Computed values

crystal & space group & case & method & remark & result \\
\hline
monoclinic Ga2O3 & - & C-Mg pair (C_O–Mg_Ga), ground-state configuration in each charge state & HSE06 hybrid DFT & not checked against measurements & Ω_rel at q = 0 6.2 Å³ \\
bcc Nb & - & O interstitial defect (O_i), in the energetically most favorable arrangement on its migration route & DFT (PBEsol) & this method missed its lab check & relaxation volume ΔV_rel 7.7 Å³ \\
nickel silicide (NiSi) & Pnma, #62 & V_Si–F complex, fluorine with 3 Ni in its first coordination shell & r2SCAN meta-GGA & rough, from a coarse k-mesh & relaxation volume ΔV_rel 0.9 Å³ \\
wurtzite AlN & - & Cd atom occupying an Al lattice site (Cd_Al), ground-state configuration in each charge state & r2SCAN meta-GGA & not checked against measurements & Ω_rel at q = 0 9.8 Å³; dE_f/dε for biaxial strain in the (001) plane, tension positive, q = 0 -249 meV/%; dE_f/dε (uniaxial stress ∥ [100], tensile ε > 0, q = 0) -89 meV/% \\